antiferrodistortive TiSrO₃, strontium vacancy, charge -1, spin 1/2, about C1 symmetry, nucleus: Sr with 12 O at 2.55 to 3.03 Å, 3.03 Å from the atom with the most spin; HSE06 (remark: this charge is never the stable one; some of the distortion may be the host's own; the isotropic part lacks core polarization); strontium-87 hyperfine tensor eigenvalue closest to zero: 3.13 MHz; ⁸⁷Sr A-tensor principal component (second largest in magnitude): 3.28 MHz; ⁸⁷Sr principal hyperfine coupling constant of largest magnitude: 3.29 MHz